DFT results

At the r²SCAN level, hexagonal YPd6Si4 [P-6m2] shows an EFG V_zz (Y) of -4.77 ×10²¹ V/m² and an EFG asymmetry parameter η at the Y site of 0.00. According to r²SCAN, triclinic YBi7Ti6O24 [P1] has an EFG V_zz (Y) of -3.91 ×10²¹ V/m² and an EFG asymmetry parameter η at the Y site of 0.60. According to r²SCAN, orthorhombic SmRhIn2 [Cmcm] has an EFG V_zz (Rh) of 7.53 ×10²¹ V/m², an EFG asymmetry parameter η at the Rh site of 0.60, an EFG V_zz (In) of 8.23 ×10²¹ V/m², an EFG asymmetry parameter η at the In site of 0.22, an absolute value of the nuclear quadrupole coupling constant of indium of 154 MHz and a frequency of the uppermost In NQR line of 25.5 MHz. According to r²SCAN, orthorhombic SrIn3 [Pmmn] has an EFG V_zz (Sr) of -1.72 ×10²¹ V/m², an EFG asymmetry parameter η at the Sr site of 0.05, an absolute value of the nuclear quadrupole coupling constant of strontium of 12.7 MHz and a frequency of the uppermost Sr NQR line of 2.11 MHz. According to r²SCAN, monoclinic Ba2Fe2As2N [C2/m] has an EFG V_zz (Ba) of -2.12 ×10²¹ V/m², an EFG asymmetry parameter η at the Ba site of 0.95, an absolute value of the nuclear quadrupole coupling constant of barium of 12.1 MHz, a frequency of the uppermost Ba NQR line of 6.89 MHz, an EFG V_zz (Fe) of 3.67 ×10²¹ V/m² and an EFG asymmetry parameter η at the Fe site of 0.51. At the r²SCAN level, TiNi14Al [P4/mmm] shows an EFG V_zz (Ti) of -1.33 ×10²¹ V/m², an EFG asymmetry parameter η at the Ti site of 0.00, an absolute value of the nuclear quadrupole coupling constant of titanium of 7.92 MHz, a frequency of the uppermost Ti NQR line of 1.70 MHz and an EFG V_zz (Al) of 0.02 ×10²¹ V/m². At the r²SCAN level, orthorhombic Ca2WO5 [Pnma] shows an EFG V_zz (W) of -10.7 ×10²¹ V/m² and an EFG asymmetry parameter η at the W site of 0.14. At the r2SCAN+U level, Ac2ZnFeO6 [C2/m] shows an EFG V_zz (Ac) of -6.86 ×10²¹ V/m² and an EFG asymmetry parameter η at the Ac site of 0.94. According to r²SCAN, orthorhombic Sr3Ni2In3 [Cmcm] has an EFG V_zz (Ni) of -0.71 ×10²¹ V/m², an EFG asymmetry parameter η at the Ni site of 0.77, an absolute value of the nuclear quadrupole coupling constant of nickel of 2.79 MHz and a frequency of the uppermost Ni NQR line of 1.53 MHz. According to r2SCAN+rVV10, monoclinic PtTi2Se6 [C2/m] has an EFG V_zz (Ti) of -1.88 ×10²¹ V/m², an EFG asymmetry parameter η at the Ti site of 0.04, an absolute value of the nuclear quadrupole coupling constant of titanium of 11.2 MHz and a frequency of the uppermost Ti NQR line of 2.40 MHz. At the r²SCAN level, tetragonal Rh6PdPt [P4/mmm] shows an EFG V_zz (Pd) of -0.52 ×10²¹ V/m², an EFG asymmetry parameter η at the Pd site of 0.00, an absolute value of the nuclear quadrupole coupling constant of palladium of 8.30 MHz and a frequency of the uppermost Pd NQR line of 2.49 MHz. At the r²SCAN level, ScPd5Si [P4/mmm] shows an EFG V_zz (Sc) of -0.89 ×10²¹ V/m², an EFG asymmetry parameter η at the Sc site of 0.00, an absolute value of the nuclear quadrupole coupling constant of scandium of 4.76 MHz, a frequency of the uppermost Sc NQR line of 1.02 MHz, an EFG V_zz (Si) of 0.14 ×10²¹ V/m² and an EFG asymmetry parameter η at the Si site of 0.00. At the r2SCAN+rVV10 level, CsNdZnTe3 [Cmcm] shows an EFG V_zz (Cs) of 2.46 ×10²¹ V/m², an EFG asymmetry parameter η at the Cs site of 0.66, an absolute value of the nuclear quadrupole coupling constant of cesium of 0.204 MHz, a frequency of the uppermost Cs NQR line of 0.042 MHz, an EFG V_zz (Zn) of -3.02 ×10²¹ V/m² and an EFG asymmetry parameter η at the Zn site of 0.47. According to r²SCAN, monoclinic Ca4RhSb [C2/c] has an EFG V_zz (Rh) of -10.3 ×10²¹ V/m², an EFG asymmetry parameter η at the Rh site of 0.67, an EFG V_zz (Sb) of 7.81 ×10²¹ V/m², an EFG asymmetry parameter η at the Sb site of 0.01, an absolute value of the nuclear quadrupole coupling constant of antimony of 102 MHz and a frequency of the uppermost Sb NQR line of 30.7 MHz. At the r²SCAN level, tetragonal CaFeAuP [P4/nmm] shows an EFG V_zz (P) of 0.64 ×10²¹ V/m² and an EFG asymmetry parameter η at the P site of 0.18. At the r²SCAN level, tetragonal LaScMg6 [P4/mmm] shows an EFG V_zz (La) of -3.62 ×10²¹ V/m², an EFG asymmetry parameter η at the La site of 0.00, an absolute value of the nuclear quadrupole coupling constant of lanthanum of 18.0 MHz, a frequency of the uppermost La NQR line of 3.86 MHz, an EFG V_zz (Sc) of -2.50 ×10²¹ V/m² and an EFG asymmetry parameter η at the Sc site of 0.00. At the r²SCAN level, tetragonal La3ScMg4 [P4/mmm] shows an EFG V_zz (Sc) of 0.59 ×10²¹ V/m², an EFG asymmetry parameter η at the Sc site of 0.00, an absolute value of the nuclear quadrupole coupling constant of scandium of 3.15 MHz and a frequency of the uppermost Sc NQR line of 0.675 MHz. According to r2SCAN+rVV10, monoclinic Rb3BiSc2Se6 [C2/m] has an EFG V_zz (Bi) of -7.92 ×10²¹ V/m², an EFG asymmetry parameter η at the Bi site of 0.09, an absolute value of the nuclear quadrupole coupling constant of bismuth of 80.8 MHz, a frequency of the uppermost Bi NQR line of 13.5 MHz, an EFG V_zz (Sc) of 0.46 ×10²¹ V/m² and an EFG asymmetry parameter η at the Sc site of 0.16. At the r²SCAN level, orthorhombic MgTa3Ru4 [Pmmm] shows an EFG V_zz (Mg) of -0.57 ×10²¹ V/m², an EFG asymmetry parameter η at the Mg site of 0.16, an absolute value of the nuclear quadrupole coupling constant of magnesium of 2.75 MHz and a frequency of the uppermost Mg NQR line of 0.820 MHz. According to r²SCAN, orthorhombic Sc2ZnS [Cmcm] has an EFG V_zz (Zn) of -4.07 ×10²¹ V/m², an EFG asymmetry parameter η at the Zn site of 0.59, an absolute value of the nuclear quadrupole coupling constant of zinc of 12.0 MHz, a frequency of the uppermost Zn NQR line of 3.40 MHz, an EFG V_zz (S) of -2.47 ×10²¹ V/m² and an EFG asymmetry parameter η at the S site of 0.40. At the r2SCAN+U level, tetragonal KPuSnCl6 [P42nm] shows an EFG V_zz (K) of 0.64 ×10²¹ V/m², an EFG asymmetry parameter η at the K site of 0.31, an absolute value of the nuclear quadrupole coupling constant of potassium of 0.940 MHz, a frequency of the uppermost K NQR line of 0.477 MHz, an EFG V_zz (Sn) of -1.67 ×10²¹ V/m² and an EFG asymmetry parameter η at the Sn site of 0.15. At the r²SCAN level, orthorhombic BaNi5P2 [Immm] shows an EFG V_zz (Ba) of -12.3 ×10²¹ V/m², an EFG asymmetry parameter η at the Ba site of 0.45, an absolute value of the nuclear quadrupole coupling constant of barium of 70.4 MHz, a frequency of the uppermost Ba NQR line of 36.4 MHz, an EFG V_zz (P) of -1.95 ×10²¹ V/m² and an EFG asymmetry parameter η at the P site of 0.49. At the r²SCAN level, BaLaGaO4 [P21/m] shows an EFG V_zz (Ba) of -11.9 ×10²¹ V/m², an EFG asymmetry parameter η at the Ba site of 0.25, an absolute value of the nuclear quadrupole coupling constant of barium of 67.7 MHz, a frequency of the uppermost Ba NQR line of 34.2 MHz, an EFG V_zz (La) of 13.1 ×10²¹ V/m² and an EFG asymmetry parameter η at the La site of 1. At the r²SCAN level, tetragonal La3Mo2N6 [I4/mmm] shows an EFG V_zz (Mo) of 14.2 ×10²¹ V/m², an EFG asymmetry parameter η at the Mo site of 0.00, an absolute value of the nuclear quadrupole coupling constant of molybdenum of 7.55 MHz and a frequency of the uppermost Mo NQR line of 2.27 MHz.